Computed values

Crystal & Space group & System & Theory & Remark & Result \\
\hline
trigonal Te & P3121 & (0001) surface, 9.9 Å film & DFT (PBE) & - & mean NN distance 2.817 angstrom; slab thickness between the outermost nuclei 7.161 angstrom; shortest interatomic distance 2.731 angstrom \\
FeSb$_{2}$ & - & (010) surface slab, ~10 Å thick, outermost Sb replaced by P & DFT (PBE) & - & mean NN distance 2.362 angstrom; thickness excluding van der Waals radii 7.074 angstrom; distance from a substituted site to the nearest host atom in the film 2.126 angstrom \\
F$_{4}$PbSr & #166 & (11$\bar{2}$0) facet, 6.2 Å thick film & DFT (PBEsol) & - & mean NN distance 2.439 angstrom; slab thickness between the outermost nuclei 3.982 angstrom; shortest interatomic distance 2.401 angstrom \\
Ge$_{3}$H & - & 2D sheet, outermost H replaced by Br & DFT (PBE) & - & mean NN distance 2.412 angstrom; thickness excluding van der Waals radii 12.14 angstrom; distance from a substituted site to the nearest host atom in the film 2.339 angstrom \\
GaMgO$_{4}$Sc & #160 & (11$\bar{2}$0) facet, 4.9 Å thick film & DFT (PBEsol) & - & mean NN distance 1.930 angstrom; slab thickness between the outermost nuclei 3.520 angstrom; shortest interatomic distance 1.856 angstrom \\
Au$_{2}$CdGe$_{2}$Na & #44 & (100) facet, 8.6 Å thick film & DFT (PBE) & - & mean NN distance 2.707 angstrom; slab thickness between the outermost nuclei 6.774 angstrom; shortest interatomic distance 2.548 angstrom \\
NbMo5 & P2/m & (100) surface, 5.5 Å film & DFT (PBE) & - & mean NN distance 2.532 angstrom; slab thickness between the outermost nuclei 4.001 angstrom; shortest interatomic distance 2.488 angstrom \\
ordered Ga$_{0.75}$Al$_{0.25}$As & #8 & (010) facet, 7.9 Å thick film & DFT-LDA & - & mean NN distance 2.411 angstrom; slab thickness between the outermost nuclei 6.430 angstrom; shortest interatomic distance 2.390 angstrom \\
CuPt-ordered Ga$_{0.5}$Al$_{0.5}$As & - & (11$\bar{2}$0) facet, 4.1 Å thick film & DFT (PBE) & - & mean NN distance 2.426 angstrom; slab thickness between the outermost nuclei 2.528 angstrom; shortest interatomic distance 2.420 angstrom \\
BiSbSeTe$_{2}$ & - & 2D sheet & DFT (PBE) & - & mean NN distance 2.936 angstrom; thickness excluding van der Waals radii 7.650 angstrom; lattice constant a 4.290 angstrom; b lattice parameter 7.434 angstrom; mean nearest-neighbour (NN) distance of tellurium for a coordination number of 3 3.121 angstrom; mean nearest-neighbour (NN) distance of selenium for a coordination number of 3 2.864 angstrom \\
L12 Au$_{3}$Ni & #221 & (111) facet, 6.9 Å thick film & DFT (PBEsol) & - & mean NN distance 2.742 angstrom; slab thickness between the outermost nuclei 4.673 angstrom; shortest interatomic distance 2.690 angstrom \\
FeNi & #166 & (10$\bar{1}$0) facet, 3.6 Å thick film & DFT (PBEsol) & - & mean NN distance 2.377 angstrom; slab thickness between the outermost nuclei 2.669 angstrom; shortest interatomic distance 2.369 angstrom \\
α-GeSe & Pnma & sheet, 2 layers & rVV10 & - & mean NN distance 2.593 angstrom; thickness excluding van der Waals radii 8.285 angstrom; average spacing between neighboring layers 5.655 angstrom \\
SiGe2N4 & P21/m & (010) surface, 7.6 Å film & r2SCAN meta-GGA & - & mean NN distance 1.735 angstrom; slab thickness between the outermost nuclei 6.636 angstrom; shortest interatomic distance 1.612 angstrom \\
PtRh & #166 & (11$\bar{2}$0) facet, 8.2 Å thick film & DFT (PBEsol) & - & mean NN distance 2.619 angstrom; slab thickness between the outermost nuclei 6.676 angstrom; shortest interatomic distance 2.570 angstrom \\
fcc Co & - & (001) facet, 13.9 Å thick film & DFT (PBEsol) & - & mean NN distance 2.422 angstrom; slab thickness between the outermost nuclei 12.00 angstrom; shortest interatomic distance 2.401 angstrom \\
zinc-blende InAs & F-43m & (110) surface, 10.9 Å film & DFT (PBE) & - & mean NN distance 2.665 angstrom; slab thickness between the outermost nuclei 9.252 angstrom; shortest interatomic distance 2.646 angstrom \\
purple plague (AuAl2) & Fm-3m & (110) surface, 6.4 Å film & DFT (PBE) & - & mean NN distance 2.619 angstrom; slab thickness between the outermost nuclei 4.395 angstrom; shortest interatomic distance 2.600 angstrom \\
hexagonal Na3P & P63/mmc & (0001) surface, 17.5 Å film & DFT (PBEsol) & - & mean NN distance 2.876 angstrom; slab thickness between the outermost nuclei 16.00 angstrom; shortest interatomic distance 2.844 angstrom \\
B2 BrRb & - & (110) facet, 8.6 Å thick film & DFT (PBEsol) & doubtful & mean NN distance 3.538 angstrom; slab thickness between the outermost nuclei 5.843 angstrom; shortest interatomic distance 3.538 angstrom \\
wurtzite CdO & P63mc & (11-20) surface, 5.5 Å film & DFT (PBEsol) & - & mean NN distance 2.129 angstrom; slab thickness between the outermost nuclei 3.687 angstrom; shortest interatomic distance 2.102 angstrom \\
Al$_{4}$In$_{2}$S$_{2}$Se$_{3}$Te & - & 2D sheet & DFT (PBEsol) & - & mean NN distance 2.428 angstrom; thickness excluding van der Waals radii 5.207 angstrom; lattice constant a 6.573 angstrom; b lattice parameter 6.577 angstrom; mean nearest-neighbour (NN) distance of indium for a coordination number of 4 2.667 angstrom; mean nearest-neighbour (NN) distance of aluminum for a coordination number of 4 2.478 angstrom \\
Al$_{2}$CoCu & #31 & (100) facet, 4.1 Å thick film & DFT (PBEsol) & - & mean NN distance 2.391 angstrom; slab thickness between the outermost nuclei 2.520 angstrom; shortest interatomic distance 2.372 angstrom \\
InSb & - & (110) film, about 9 Å thick, with N for the outermost Sb & DFT (PBEsol) & - & mean NN distance 2.370 angstrom; thickness excluding van der Waals radii 5.316 angstrom; distance from a substituted site to the nearest host atom in the film 2.110 angstrom \\
CuPt-ordered In$_{0.5}$Ga$_{0.5}$Sb & #160 & (11$\bar{2}$0) facet, 6.6 Å thick film & DFT-LDA & - & mean NN distance 2.672 angstrom; slab thickness between the outermost nuclei 5.129 angstrom; shortest interatomic distance 2.613 angstrom \\
Mg2SSe & R-3m & (11-20) surface, 9.4 Å film & DFT (PBEsol) & - & mean NN distance 2.546 angstrom; slab thickness between the outermost nuclei 7.812 angstrom; shortest interatomic distance 2.478 angstrom \\
ordered In$_{0.5}$Al$_{0.5}$Se$_{0.5}$Te$_{0.5}$ & #156 & 2D sheet, 2L & rev-vdW-DF2 & - & mean NN distance 2.662 angstrom; thickness excluding van der Waals radii 13.76 angstrom; average spacing between neighboring layers 8.616 angstrom \\
rutile VO2 & P42/mnm & (001) surface, 5.6 Å film & DFT (PBEsol) & - & mean NN distance 1.775 angstrom; slab thickness between the outermost nuclei 4.412 angstrom; shortest interatomic distance 1.742 angstrom \\
beta-Ge$_{3}$N$_{4}$ & #176 & (0001) facet, 4.7 Å thick film & DFT (PBE) & - & mean NN distance 1.815 angstrom; slab thickness between the outermost nuclei 3.852 angstrom; shortest interatomic distance 1.762 angstrom \\
Ge$_{2}$S$_{5}$SbSc & #156 & 2D sheet, 1 ML & r²SCAN+rVV10 & - & mean NN distance 2.626 angstrom; thickness excluding van der Waals radii 12.40 angstrom; lattice constant a 3.803 angstrom \\
γ-TiCu & P4/nmm & (001) surface, 5.8 Å film & DFT (PBEsol) & - & mean NN distance 2.556 angstrom; slab thickness between the outermost nuclei 4.077 angstrom; shortest interatomic distance 2.517 angstrom \\
HfNbC2 & R-3m & (11-20) surface, 6.4 Å film & DFT (PBE) & - & mean NN distance 2.115 angstrom; slab thickness between the outermost nuclei 4.744 angstrom; shortest interatomic distance 2.054 angstrom \\